Relaxed structures from a DFT study of Sn on Al's site in Ga7AlAs8 (F-43m)

They can include metastable forms and reference structures, such as a clean host or a free molecule. Learned potentials proposed many of the starting structures, and made any amorphous part.

A periodic cell (Al3As32Ga28Sn, charge +1), relaxed in r2SCAN with forces of up to 0.10 eV/Å left:
64
Lattice="0 11.3396 0 -11.3396 0 0 0 0 11.3396" pbc="T T T"
As -7.085 1.404 1.403
As -1.408 1.413 1.407
As -9.92 4.242 1.403
As -4.244 4.246 1.401
As -7.08 7.083 1.401
As -1.396 7.095 1.395
As -9.911 9.918 1.407
As -4.231 9.931 1.395
Ga -8.503 -0.001 2.826
Ga -2.822 -0.001 2.822
Ga -11.328 2.824 2.824
Ga -5.64 2.798 2.795
Ga -2.787 5.642 2.786
Ga -8.526 5.686 2.796
Ga -11.326 8.504 2.821
Ga -5.683 8.539 2.786
As -4.149 7.175 4.147
As -9.928 1.399 4.247
As -4.247 1.402 4.245
As -7.164 4.162 4.173
As -1.401 4.245 4.243
As -9.923 7.08 4.246
As -7.081 9.924 4.243
As -1.396 9.93 4.23
Ga -2.795 2.797 5.638
Ga -8.526 8.528 5.64
Ga -8.531 2.794 5.693
Ga -11.331 5.664 5.663
Sn -5.655 5.675 5.653
Ga -2.787 8.538 5.682
Al -11.335 11.329 5.669
Ga -5.663 11.333 5.663
As -7.086 1.397 7.085
As -1.404 1.404 7.085
As -9.928 4.24 7.085
As -1.403 7.083 7.079
As -9.922 9.921 7.085
As -4.243 9.923 7.08
As -4.172 4.16 7.163
As -7.163 7.15 7.161
Ga -2.826 -0.001 8.502
Ga -11.336 2.82 8.505
Ga -5.694 2.794 8.53
Ga -8.532 5.631 8.531
Ga -2.798 5.686 8.525
Ga -11.328 8.499 8.502
Ga -5.641 8.528 8.525
Ga -8.506 11.328 8.505
As -9.919 1.406 9.919
As -4.247 1.399 9.928
As -7.085 4.24 9.927
As -1.404 4.241 9.919
As -9.929 7.077 9.928
As -4.246 7.08 9.922
As -7.086 9.92 9.921
As -1.408 9.918 9.911
Ga -8.505 2.821 11.336
Ga -2.825 2.825 11.327
Al -11.337 5.655 11.335
Ga -5.663 5.663 11.33
Ga -8.503 8.499 11.327
Ga -2.822 8.504 11.326
Ga -11.334 11.331 11.334
Al -5.671 11.329 11.334

A periodic cell (Al3As32Ga28Sn, charge -1), relaxed in r2SCAN with forces of up to 0.13 eV/Å left:
64
Lattice="0 11.3396 0 -11.3396 0 0 0 0 11.3396" pbc="T T T"
Ga -0.01 0.011 0.01
Ga -2.848 2.844 0.009
Ga -5.675 5.67 0.002
Ga -2.834 8.524 0.013
As -7.103 1.366 1.359
As -1.437 1.416 1.435
As -9.953 4.253 1.398
As -4.263 4.265 1.424
As -7.11 7.093 1.425
As -1.375 7.098 1.375
As -9.931 9.93 1.419
As -4.255 9.941 1.412
Ga -8.525 0.015 2.834
Ga -5.731 2.804 2.786
Ga -0.009 2.843 2.845
Ga -8.611 5.717 2.807
Ga -2.814 5.735 2.815
Ga -0.014 8.524 2.834
Ga -5.72 8.573 2.814
Ga -2.866 0.006 2.864
As -7.31 4.166 4.129
As -4.188 7.284 4.188
As -9.956 1.4 4.258
As -4.268 1.444 4.267
As -1.422 4.265 4.263
As -9.954 7.13 4.273
As -7.124 9.948 4.261
As -1.414 9.941 4.254
Sn -4.944 4.911 4.942
Ga -5.668 0.002 5.667
Ga -8.572 2.816 5.697
Ga -2.788 2.806 5.729
Ga -0.002 5.67 5.675
Ga -8.447 8.454 5.731
Ga -2.816 8.573 5.72
Al -11.311 11.297 5.675
As -6.943 6.973 6.942
As -7.093 1.431 7.093
As -1.36 1.367 7.101
As -9.928 4.277 7.116
As -1.426 7.094 7.109
As -9.897 9.905 7.093
As -4.262 9.949 7.124
As -4.131 4.167 7.308
Ga -8.439 5.763 8.439
Ga -5.732 8.454 8.446
Ga -8.511 0.004 8.51
Ga -2.833 0.015 8.524
Ga -11.337 2.84 8.511
Ga -11.331 8.514 8.512
Ga -5.697 2.816 8.572
Ga -2.808 5.717 8.609
As -9.931 1.423 9.93
As -7.115 4.278 9.928
As -9.909 7.092 9.909
As -7.093 9.905 9.896
As -1.418 9.93 9.93
As -4.258 1.4 9.955
As -1.4 4.253 9.952
As -4.273 7.13 9.953
Ga -8.512 2.841 11.336
Al -11.313 5.668 11.312
Ga -8.512 8.515 11.331
Al -5.676 11.297 11.309

A periodic cell (Al7As64Ga56Sn, charge +1), relaxed in r2SCAN:
128
Lattice="-11.3396 0 11.3396 0 11.3396 11.3396 -11.3396 11.3396 0" pbc="T T T"
Ga 0 -0.002 0
Ga -2.836 2.836 0.005
Ga -5.67 5.668 0.013
Ga -8.502 8.502 0.005
As -1.417 1.416 1.417
As -4.252 4.251 1.423
As -7.087 7.086 1.422
As -9.923 9.921 1.417
Ga -2.837 0.004 2.836
Ga -0.005 2.836 2.835
Ga -11.335 8.502 2.837
Ga -8.503 11.334 2.836
As -12.746 9.933 4.246
As -9.934 12.745 4.246
As -4.252 1.423 4.252
As -7.086 4.254 4.254
As -1.423 4.251 4.251
As -9.917 7.087 4.253
As -4.255 7.084 4.255
As -7.088 9.916 4.252
Ga -5.67 0.012 5.669
Ga -11.327 5.669 5.67
Al -5.67 5.668 5.67
Ga -0.013 5.668 5.669
Ga -14.139 8.538 5.694
Ga -8.504 8.503 5.676
Al -11.34 11.338 5.675
Ga -5.67 11.326 5.67
Ga -8.54 14.138 5.693
Ga -14.176 14.175 5.676
As -7.087 1.422 7.087
As -9.917 4.252 7.088
As -4.254 4.254 7.085
As -12.746 7.086 7.088
As -7.085 7.084 7.084
As -1.423 7.086 7.086
As -15.592 9.933 7.087
As -9.924 9.923 7.087
As -4.252 9.916 7.088
As -7.088 12.745 7.088
As -12.756 12.755 7.086
As -9.935 15.589 7.088
Ga -8.503 0.005 8.502
Ga -11.334 2.835 8.503
Ga -14.141 5.692 8.539
Ga -8.504 5.677 8.504
Ga -16.984 8.539 8.541
Ga -11.332 8.51 8.51
Ga -5.677 8.503 8.504
Ga -0.005 8.502 8.501
Ga -14.17 11.348 8.51
Ga -8.512 11.332 8.511
Ga -2.836 11.334 8.503
Ga -5.694 14.138 8.539
Ga -17.004 14.175 8.503
Ga -11.349 14.168 8.511
Ga -14.176 17.003 8.503
Ga -8.54 16.983 8.54
As -9.923 1.415 9.923
As -12.746 4.246 9.933
As -7.089 4.252 9.916
As -15.591 7.086 9.935
As -9.925 7.086 9.924
As -4.253 7.087 9.917
As -18.434 9.933 9.932
As -12.757 9.924 9.922
As -7.088 9.923 9.923
As -1.417 9.921 9.922
As -4.247 12.745 9.934
As -15.595 12.755 9.924
As -9.924 12.756 9.924
As -12.757 15.592 9.923
As -7.088 15.589 9.934
As -9.933 18.432 9.932
Ga -8.504 2.836 11.333
Al -11.34 5.674 11.34
Ga -5.67 5.669 11.326
Ga -14.168 8.511 11.348
Ga -8.511 8.51 11.331
Ga -2.838 8.502 11.334
Al -17.003 11.337 11.339
Ga -11.34 11.34 11.34
Al -5.676 11.338 11.339
Ga -14.17 14.168 11.331
Ga -8.512 14.168 11.348
Al -11.339 17.002 11.338
As -9.933 4.246 12.746
As -7.088 7.087 12.746
As -4.247 9.933 12.746
As -18.433 12.744 12.743
As -15.593 15.591 12.745
As -12.745 18.432 12.744
As -12.755 7.086 12.755
As -15.593 9.923 12.757
As -9.923 9.924 12.756
As -12.756 12.757 12.755
As -7.086 12.755 12.755
As -9.924 15.592 12.757
Ga -8.539 5.693 14.14
Ga -5.694 8.538 14.139
Ga -16.985 14.136 14.137
Ga -14.138 16.984 14.137
Ga -14.175 5.676 14.175
Ga -17.004 8.503 14.175
Ga -11.348 8.511 14.168
Ga -14.169 11.332 14.168
Ga -8.511 11.348 14.169
Ga -11.332 14.168 14.169
Ga -5.677 14.175 14.175
Ga -8.504 17.003 14.175
As -18.505 15.508 15.51
As -15.51 18.505 15.51
As -9.935 7.087 15.59
As -12.757 9.923 15.592
As -7.087 9.933 15.591
As -15.593 12.743 15.592
As -9.925 12.755 15.594
As -12.746 15.591 15.592
Ga -14.176 8.503 17.003
Ga -8.54 8.538 16.983
Al -11.339 11.336 17.003
Ga -14.138 14.136 16.985
Ga -8.504 14.175 17.003
Sn -17.012 17.011 17.01
As -9.932 9.932 18.433
As -12.744 12.743 18.433
As -15.511 15.51 18.504
As -18.51 18.51 18.511

A periodic cell (Al3As32Ga28Sn, charge +1), relaxed in HSE06 with forces of up to 0.11 eV/Å left:
64
Lattice="0 11.3396 0 -11.3396 0 0 0 0 11.3396" pbc="T T T"
As -7.083 1.403 1.404
As -1.408 1.415 1.408
As -9.923 4.242 1.403
As -4.242 4.247 1.403
As -7.079 7.081 1.403
As -1.396 7.088 1.395
As -9.913 9.917 1.408
As -4.237 9.93 1.395
Ga -11.328 2.823 2.827
Ga -5.64 2.8 2.797
Ga -2.793 5.646 2.792
Ga -8.526 5.684 2.797
Ga -11.33 8.504 2.821
Ga -5.681 8.534 2.791
Ga -8.502 11.336 2.826
Ga -2.822 11.336 2.821
As -9.926 1.398 4.248
As -4.243 1.405 4.244
As -7.152 4.173 4.182
As -1.405 4.247 4.242
As -9.922 7.081 4.243
As -4.166 7.162 4.166
As -7.078 9.921 4.243
As -1.396 9.93 4.236
Ga -2.798 2.801 5.641
Ga -8.525 8.527 5.64
Ga -8.529 2.796 5.69
Ga -11.332 5.663 5.66
Sn -5.652 5.67 5.651
Ga -2.791 8.534 5.68
Al -11.334 11.33 5.669
Ga -5.662 11.334 5.66
As -7.083 1.4 7.082
As -1.404 1.402 7.082
As -9.926 4.242 7.082
As -1.404 7.081 7.078
As -9.922 9.921 7.083
As -4.244 9.922 7.078
As -4.185 4.175 7.152
As -7.153 7.143 7.153
Ga -11.337 2.822 8.503
Ga -5.691 2.796 8.528
Ga -8.53 5.634 8.529
Ga -2.798 5.683 8.524
Ga -11.329 8.499 8.501
Ga -5.64 8.528 8.525
Ga -8.505 11.33 8.503
Ga -2.827 11.336 8.501
As -9.919 1.408 9.918
As -4.249 1.398 9.925
As -7.083 4.243 9.925
As -1.404 4.242 9.923
As -9.926 7.079 9.925
As -4.244 7.08 9.92
As -7.084 9.922 9.921
As -1.408 9.917 9.912
Ga -8.504 2.822 11.336
Ga -2.828 2.822 11.327
Al -11.334 5.657 11.333
Ga -5.661 5.663 11.332
Ga -8.502 8.499 11.328
Ga -2.822 8.503 11.329
Ga -11.335 11.331 11.334
Al -5.67 11.331 11.333

A periodic cell (Al3As32Ga28Sn, net moment 1 μB), relaxed in HSE06:
64
Lattice="0 11.3396 0 -11.3396 0 0 0 0 11.3396" pbc="T T T"
As -7.085 1.4 1.394
As -1.408 1.417 1.407
As -9.927 4.244 1.395
As -4.242 4.248 1.398
As -7.078 7.085 1.399
As -1.399 7.086 1.397
As -9.912 9.922 1.404
As -4.242 9.929 1.397
Ga -11.33 2.822 2.828
Ga -5.646 2.794 2.79
Ga -2.801 5.64 2.8
Ga -8.533 5.682 2.791
Ga -11.334 8.505 2.82
Ga -5.688 8.527 2.8
Ga -8.506 11.337 2.828
Ga -2.823 11.332 2.822
As -9.925 1.403 4.248
As -4.24 1.409 4.239
As -7.153 4.175 4.158
As -1.4 4.248 4.241
As -9.92 7.087 4.239
As -4.167 7.161 4.165
As -7.081 9.929 4.242
As -1.397 9.929 4.241
Ga -2.792 2.794 5.645
Ga -8.535 8.536 5.643
Ga -8.527 2.801 5.683
Ga -11.332 5.664 5.662
Sn -5.668 5.663 5.667
Ga -2.802 8.528 5.685
Al -11.335 11.33 5.669
Ga -5.662 11.335 5.661
As -7.078 1.41 7.076
As -1.395 1.4 7.084
As -9.918 4.249 7.078
As -1.401 7.085 7.077
As -9.926 9.931 7.085
As -4.243 9.928 7.079
As -4.16 4.174 7.152
As -7.156 7.17 7.154
Ga -11.333 2.826 8.501
Ga -5.684 2.8 8.526
Ga -8.528 5.643 8.527
Ga -2.792 5.682 8.531
Ga -11.332 8.498 8.503
Ga -5.645 8.536 8.533
Ga -8.502 11.336 8.499
Ga -2.83 11.336 8.505
As -9.914 1.414 9.913
As -4.249 1.403 9.924
As -7.079 4.248 9.917
As -1.395 4.244 9.926
As -9.925 7.082 9.923
As -4.24 7.086 9.919
As -7.087 9.931 9.924
As -1.406 9.922 9.911
Ga -8.503 2.826 11.332
Ga -2.829 2.822 11.329
Al -11.336 5.66 11.335
Ga -5.663 5.664 11.33
Ga -8.505 8.498 11.33
Ga -2.823 8.505 11.332
Ga -11.334 11.335 11.333
Al -5.67 11.33 11.334

A periodic cell (Al3As32Ga28Sn, charge -1), relaxed in HSE06:
64
Lattice="0 11.3396 0 -11.3396 0 0 0 0 11.3396" pbc="T T T"
Ga -0.015 0.015 0.014
Ga -2.856 2.852 0.013
Ga -5.673 5.666 -0.001
Ga -2.839 8.519 0.006
As -7.105 1.368 1.36
As -1.438 1.428 1.437
As -9.953 4.252 1.398
As -4.269 4.267 1.437
As -7.106 7.092 1.419
As -1.375 7.101 1.375
As -9.93 9.932 1.419
As -4.253 9.943 1.41
Ga -8.521 0.011 2.84
Ga -5.738 2.806 2.796
Ga -8.608 5.72 2.805
Ga -2.816 5.739 2.817
Ga -0.007 8.52 2.838
Ga -5.723 8.575 2.814
Ga -2.864 0.012 2.863
Ga -0.013 2.851 2.854
As -7.308 4.177 4.138
As -4.193 7.287 4.193
As -9.955 1.401 4.26
As -4.268 1.45 4.267
As -1.436 4.267 4.268
As -9.942 7.132 4.282
As -7.128 9.938 4.274
As -1.412 9.943 4.252
Sn -4.943 4.911 4.941
Ga -5.663 -0.001 5.663
Ga -8.569 2.816 5.701
Ga -2.797 2.807 5.736
Ga -11.338 5.666 5.673
Ga -2.815 8.576 5.722
Al -11.311 11.298 5.679
Ga -8.432 8.437 5.755
As -6.911 6.937 6.91
As -7.09 1.423 7.088
As -1.361 1.369 7.104
As -9.918 4.284 7.119
As -1.42 7.092 7.104
As -9.894 9.902 7.091
As -4.274 9.938 7.128
As -4.139 4.178 7.306
Ga -8.423 5.775 8.423
Ga -5.756 8.436 8.431
Ga -8.512 0.004 8.511
Ga -2.84 0.012 8.521
Ga -11.333 2.845 8.509
Ga -11.329 8.513 8.514
Ga -5.701 2.815 8.567
Ga -2.806 5.72 8.607
As -9.931 1.424 9.931
As -7.117 4.284 9.918
As -9.904 7.083 9.903
As -4.283 7.131 9.941
As -7.091 9.901 9.892
As -1.419 9.932 9.929
As -4.261 1.401 9.954
As -1.4 4.252 9.952
Ga -8.51 2.845 11.331
Al -11.314 5.671 11.313
Ga -8.515 8.514 11.328
Al -5.681 11.298 11.31

A periodic cell (Al3As32Ga28Sn, charge +1), relaxed in DD-RSH-CAM with forces of up to 0.11 eV/Å left:
64
Lattice="0 11.3396 0 -11.3396 0 0 0 0 11.3396" pbc="T T T"
As -7.08 1.398 1.399
As -1.407 1.413 1.407
As -9.927 4.246 1.399
As -4.244 4.246 1.401
As -7.079 7.083 1.401
As -1.392 7.089 1.391
As -9.911 9.919 1.407
As -4.237 9.935 1.39
Ga -11.328 2.823 2.825
Ga -5.641 2.798 2.795
Ga -2.788 5.641 2.787
Ga -8.526 5.686 2.796
Ga -11.327 8.504 2.821
Ga -5.683 8.538 2.787
Ga -8.503 11.338 2.827
Ga -2.822 11.338 2.821
As -4.245 1.403 4.243
As -7.159 4.167 4.179
As -1.4 4.246 4.243
As -9.921 7.081 4.244
As -4.152 7.172 4.151
As -7.08 9.924 4.243
As -1.391 9.935 4.237
As -9.932 1.395 4.25
Ga -2.795 2.798 5.639
Ga -8.526 8.529 5.641
Ga -8.532 2.793 5.693
Ga -11.331 5.664 5.662
Sn -5.654 5.676 5.653
Ga -2.788 8.538 5.682
Al -11.335 11.33 5.669
Ga -5.663 11.333 5.662
As -7.085 1.396 7.085
As -1.399 1.398 7.08
As -9.928 4.24 7.084
As -1.402 7.083 7.078
As -9.928 9.925 7.08
As -4.243 9.924 7.08
As -4.178 4.164 7.158
As -7.158 7.144 7.156
Ga -11.337 2.82 8.504
Ga -5.694 2.793 8.531
Ga -8.532 5.63 8.532
Ga -2.797 5.685 8.525
Ga -11.329 8.499 8.502
Ga -5.642 8.528 8.524
Ga -8.506 11.327 8.505
Ga -2.827 11.338 8.503
As -9.918 1.407 9.918
As -4.251 1.395 9.931
As -7.085 4.24 9.928
As -1.4 4.246 9.925
As -9.932 7.074 9.931
As -4.245 7.082 9.921
As -7.081 9.925 9.927
As -1.407 9.919 9.911
Ga -8.505 2.821 11.337
Ga -2.825 2.824 11.328
Al -11.336 5.656 11.335
Ga -5.663 5.663 11.33
Ga -8.503 8.499 11.328
Ga -2.822 8.505 11.327
Ga -11.334 11.331 11.334
Al -5.67 11.33 11.334

A periodic cell (Al3As32Ga28Sn, charge -1), relaxed in DD-RSH-CAM:
64
Lattice="0 11.3396 0 -11.3396 0 0 0 0 11.3396" pbc="T T T"
Ga -0.016 0.016 0.015
Ga -2.858 2.853 0.015
Ga -2.838 8.52 0.007
As -7.1 1.364 1.354
As -1.44 1.429 1.439
As -9.955 4.254 1.397
As -4.27 4.268 1.441
As -7.105 7.091 1.418
As -1.371 7.096 1.37
As -9.93 9.933 1.419
As -4.256 9.946 1.409
Ga -8.522 0.013 2.84
Ga -5.74 2.806 2.796
Ga -8.612 5.726 2.804
Ga -2.817 5.74 2.818
Ga -0.008 8.52 2.837
Ga -5.728 8.577 2.813
Ga -2.867 0.014 2.866
Ga -0.015 2.852 2.856
As -7.312 4.178 4.138
As -4.195 7.29 4.195
As -9.959 1.4 4.263
As -4.269 1.456 4.268
As -1.439 4.268 4.269
As -9.944 7.136 4.285
As -7.131 9.939 4.275
As -1.411 9.946 4.254
Sn -4.95 4.916 4.948
Ga -8.571 2.814 5.706
Ga -2.797 2.807 5.738
Ga -11.337 5.665 5.672
Ga -2.814 8.578 5.727
Al -11.308 11.293 5.679
Ga -5.661 11.337 5.661
Ga -8.426 8.431 5.756
As -6.893 6.921 6.892
As -7.088 1.421 7.087
As -1.354 1.364 7.099
As -9.918 4.286 7.122
As -1.418 7.091 7.104
As -9.891 9.9 7.088
As -4.275 9.939 7.132
As -4.139 4.179 7.31
Ga -8.416 5.778 8.416
Ga -5.757 8.43 8.425
Ga -8.512 0.004 8.512
Ga -2.84 0.014 8.521
Ga -11.333 2.845 8.509
Ga -11.329 8.513 8.514
Ga -5.706 2.814 8.568
Ga -2.805 5.726 8.61
As -9.932 1.424 9.931
As -7.12 4.286 9.917
As -9.902 7.079 9.902
As -4.285 7.135 9.944
As -7.088 9.899 9.89
As -1.419 9.932 9.929
As -4.264 1.4 9.958
As -1.399 4.254 9.955
Ga -8.51 2.845 11.332
Al -11.311 5.67 11.31
Ga -5.672 5.665 11.338
Ga -8.516 8.514 11.328
Al -5.68 11.293 11.307

A periodic cell (Al3As32Ga28Sn, net moment 1 μB), relaxed in DD-RSH-CAM:
64
Lattice="0 11.3396 0 -11.3396 0 0 0 0 11.3396" pbc="T T T"
As -7.082 1.399 1.394
As -1.404 1.417 1.403
As -9.93 4.246 1.392
As -4.241 4.249 1.396
As -7.08 7.088 1.396
As -1.395 7.086 1.393
As -9.911 9.922 1.406
As -4.241 9.936 1.392
Ga -11.331 2.822 2.828
Ga -5.643 2.795 2.792
Ga -2.798 5.637 2.797
Ga -8.53 5.682 2.791
Ga -11.333 8.503 2.822
Ga -5.689 8.531 2.794
Ga -8.506 11.336 2.829
Ga -2.822 11.336 2.821
As -9.929 1.398 4.249
As -4.242 1.407 4.24
As -7.156 4.171 4.164
As -1.398 4.249 4.241
As -9.919 7.085 4.24
As -4.155 7.173 4.153
As -7.077 9.929 4.24
As -1.393 9.936 4.24
Ga -2.795 2.796 5.642
Ga -8.532 8.534 5.641
Ga -8.531 2.797 5.688
Ga -11.334 5.664 5.663
Sn -5.658 5.671 5.657
Ga -2.796 8.531 5.686
Ga -5.665 11.335 5.663
Al 0.001 11.333 5.669
As -7.08 1.407 7.079
As -1.396 1.4 7.081
As -9.921 4.249 7.078
As -1.398 7.087 7.079
As -9.931 9.935 7.078
As -4.242 9.929 7.077
As -4.167 4.17 7.156
As -7.159 7.161 7.157
Ga -11.334 2.824 8.501
Ga -5.691 2.796 8.531
Ga -8.534 5.637 8.531
Ga -2.793 5.683 8.53
Ga -11.331 8.5 8.506
Ga -5.645 8.534 8.529
Ga -8.503 11.332 8.502
Ga -2.831 11.336 8.504
As -9.914 1.413 9.913
As -4.25 1.398 9.928
As -7.08 4.249 9.92
As -1.393 4.246 9.928
As -9.931 7.077 9.929
As -4.243 7.085 9.917
As -7.078 9.935 9.93
As -1.407 9.922 9.91
Ga -8.503 2.825 11.333
Ga -2.829 2.822 11.329
Al -11.338 5.659 11.336
Ga -5.665 5.665 11.332
Ga -8.506 8.5 11.328
Ga -2.825 8.503 11.331
Ga -11.334 11.332 11.333
Al -5.67 11.333 11.337
